Simulation summary

| Formula | Space group | System | Functional | Remark | Result |
|---|---|---|---|---|---|
| WCo8(001) slab | I4/mmm | 3.5 Å film | r²SCAN | doubtful: it includes the strain energy of another functional's geometry | surface energy γ 2.56 J/m2 |
| TiAuAl(11-20) slab | P-6m2 | 4.3 Å film | PBEsol+DMFT | - | maximum dynamically screened moment of a d shell in the paramagnetic state 0.563 μ_B; maximum instantaneous local moment of a d shell 1.741 μ_B; QP mass enhancement 1.333 |
| Co4SnSb12 | Im-3 | neutral Co vacancy, 34-atom cell | r²SCAN | - | average outward movement of the atoms coordinating the defect site 0.047 Å; maximum host-atom displacement Δr_max 0.808 Å |
| Sn5BiSb4 | Fmmm | Si substituting for Sn (next to 1 Bi and 5 Sb), 1 in 15 | r²SCAN | doubtful: the cell, or its vacuum, may be too small for this result | average distance from the impurity site to the 6 nearest atoms 2.951 Å |
| Zr2WVC4(11-20) slab | R3m | 6.3 Å film | r2SCAN+SOC | doubtful: it includes the strain energy of another functional's geometry | surface energy γ 2.81 J/m2 |
| Ru2Si | C2/m | neutral ruthenium vacancy (VRu) (12-fold site), 36-atom cell | HSEsol | - | DOS near E_F (about ±0.4 eV) 0.420 states/eV per atom |
| SrCuMnSe3 | P21/m | - | PBEsol | - | net magnetic moment μ 0.67 μ_B/atom |
| SrIr2O6 | P-31m | - | r²SCAN | - | DOS near E_F (about ±0.4 eV) 0.583 states/eV per atom; spin polarisation near the Fermi level 10.22 %; max. atomic spin moment m_s 0.597 μ_B |
| La5Si3O | P6_3/mcm | - | PBEsol | - | DOS near E_F (about ±0.4 eV) 0.703 states/eV per atom |
| hexagonal GOS(10-11) slab | - | 8.9 Å film | HSE06 | - | valence band maximum below the vacuum level 2.32 eV |
| MoCo3Al2(110) slab | P4/mmm | 7.7 Å film | HSE06 | - | computed energy band gap 0.00 eV |
| BaSrTe2 | R3m | (11-20) surface, 9.4 Å film | HISS | - | electron affinity (EA) 2.05 eV |